Calculated properties

PET-MAD-S 1.6 (machine-learned potential) run on In2GaAs2Sb (space group P3m1), -0.8% [0001] uniaxial strain finished: volume = 28.5 Å³/atom
SOGGA run on ScCuS2 (space group P3m1) (remark: doubtful: it includes the strain energy of another functional's geometry) finished: formation energy = -1.31 eV/atom
HSE03+SOC run on Zr3Au2In (space group P4/mmm) finished: density of states within about 0.2 eV of the Fermi level = 0.778 states/eV per atom
rev-vdW-DF2 run on h-BN, -0.5% [11-20] uniaxial strain finished: lowest optical phonon at the zone centre (negative if imaginary) = 45.70 cm⁻¹, mean lattice thermal conductivity at 300 K = 198.8 W/(m K), lattice thermal conductivity across the c axis at 300 K = 295.5 W/(m K), lattice thermal conductivity along the c axis at 300 K = 5.510 W/(m K), mean lattice thermal conductivity at 300 K with a single isotope of each element = 245.1 W/(m K); vs measured: unstrained BN (hexagonal, P63/mmc): thermal conductivity 60 W/(m K) (ceramic), thermal conductivity 400 W/(m K) (in the basal plane, 298 K, bulk, approximate), thermal conductivity 3 W/(m K) (along c, approximate value)
MACE-MPA-0 (machine-learned potential) run on Li2TlAsBr6 (space group R-3) finished: lowest optical phonon at the zone centre (negative if imaginary) = 21.87 cm⁻¹
DFT-r2SCAN run on Ca2AgAu (space group Amm2) finished: calculated band gap = 0.00 eV
GW (G0W0 from HSE06) run on NaInZrF6 (space group P312), fixed NaInTiF6 cell finished: calculated smallest direct gap = 7.342 eV
PET-OMat-S (machine-learned potential) run on Ba4AsBrCl4 (space group Cm) finished: volume = 38.5 Å³/atom
DFT-r2SCAN run on CrIn2SbO8 (space group Cmmm), fixed MoIn2SbO8 cell finished: lowest optical phonon at the zone centre (negative if imaginary) = -56.22 cm⁻¹
MACE-MPA-0 (machine-learned potential) run on Sr2AlTaO6 (space group C2/m) finished: formation energy = -3.23 eV/atom
MVS run on CsKSe (space group P4/nmm) finished: calculated band gap = 3.11 eV
DFT (LDA) run on SrFeIrSe6 (space group P312) (remark: doubtful) finished: volume = 21.4 Å³/atom
HISS run on WNbC2 (space group Pmm2) (remark: without LO-TO splitting) finished: highest zone-center phonon frequency = 671 cm-1
SCAN+rVV10 run on Nb2Fe (space group P-3m1) (remark: doubtful: a missing or small moment may come from starting with too little spin, or none) finished: volume = 15.1 Å³/atom
vdW-DF-cx run on ScPtIn (space group P-62m) (remark: doubtful: it includes the strain energy of another functional's geometry) finished: formation energy = -0.92 eV/atom
SevenNet-l3i5 (machine-learned potential) run on Sr3BAsO3 (space group P6_3/mmc) finished: shear modulus (Hill average) = 32.83 GPa, Young's modulus (Hill average) = 82.31 GPa, elastic constant C11 = 124.7 GPa, elastic constant C12 = 44.77 GPa, elastic constant C13 = 27.53 GPa, elastic constant C33 = 74.04 GPa
HISS run on TlGa4AlP6 (space group P3m1) finished: mean electron effective mass = 0.34 m_e
DFT (LDA) run on Hf3Se4Te2 (space group C2/m), -4.5% biaxial strain parallel to (100) finished: density of states within about 0.2 eV of the Fermi level = 0.196 states/eV per atom
DFT-PBEsol run on Cs2SrPbCl6 (space group Fm-3m) finished: lowest optical phonon at the zone centre (negative if imaginary) = -53.40 cm⁻¹, mean electronic relative permittivity = 2.999, long-wavelength refractive index (mean over directions) = 1.732, birefringence (extraordinary less ordinary index) = 0.000
DFT-PBEsol run on CrN2 (space group P63/mmc) finished: volume = 7.7 Å³/atom
LDA (VWN) run on Sc2ZnIn (space group P4/mmm) finished: density of states within about 0.4 eV of the Fermi level = 0.721 states/eV per atom
evGW0@r2SCAN run on CdZrSeO6 (space group P312) finished: calculated band gap = 3.50 eV
DFT-PBEsol run on ordered CsBa0.5Sr0.5As0.5Sb0.5 (space group Pmm2) (remark: doubtful) finished: mean electronic relative permittivity = 6.717, long-wavelength refractive index (mean over directions) = 2.592
DFT-PBEsol run on ScMo5 (space group P4/mmm) finished: volume = 16.0 Å³/atom
MACE-MPA-0 (machine-learned potential) run on Mo4AlC2As (space group P-6m2) finished: volume = 13.1 Å³/atom
DFT-HSE06 run on Mg6SeTe5 (space group R3), +1% biaxial strain in the (10-10) plane finished: calculated smallest direct gap = 3.050 eV, energy relative to the unstrained cell = 1.192 meV/atom, mean in-plane stress, positive in tension = 0.596 GPa
LAK run on B3N2As (space group P3m1) finished: calculated band gap = 0.00 eV
r2SCAN+SOC run on Hf4CN3 (space group P-3m1) finished: formation energy = -1.63 eV/atom
r2SCAN+SOC run on SbRh3 (space group Pm-3m) finished: density of states within about 0.2 eV of the Fermi level = 0.467 states/eV per atom, mean Fermi velocity = 3.659 10⁵ m/s
DFT-PBEsol run on Ni2Ge (space group P6_3/mmc), -1% biaxial strain parallel to (0001) finished: density of states within about 0.2 eV of the Fermi level = 0.600 states/eV per atom, energy relative to the unstrained cell = 3.414 meV/atom, mean in-plane stress, positive in tension = -4.747 GPa
r2SCAN+D3(BJ) run on I8BrCl3 (space group P1), -0.75% biaxial strain parallel to (100) finished: lowest optical phonon at the zone centre (negative if imaginary) = 13.75 cm⁻¹
DFT-r2SCAN run on TiNbNi (space group I4mm) finished: lattice constant a = 2.933 Å, lattice constant c = 10.53 Å, density = 7.312 g/cm³, mean distance to the nearest neighbour = 2.589 Å